Simulation summary

Calculations on orthorhombic MnAlGeO$_5$ (#58) with r2SCAN+U yield a bulk modulus B$_0$ of 126 GPa.
With r2SCAN, we obtain for orthorhombic Ti$_4$RuIr$_3$ (#69) an optical absorption per unit volume of a small spherical particle in water between 400 and 700 nm of 7.9 μm²/μm³ and an optical absorption per unit volume of a small spherical particle in water between 700 and 1350 nm of 5.1 μm²/μm³.
Calculations on monoclinic ScHf$_2$NbC$_4$ (#10) with r2SCAN yield a volume of 12.1 Å³ per atom.
Calculations on orthorhombic Ta$_3$Rh$_4$Cu (#51) with r2SCAN yield a minimum Ta–Rh interatomic distance of 2.62 Å and a minimum Rh–Cu interatomic distance of 2.70 Å.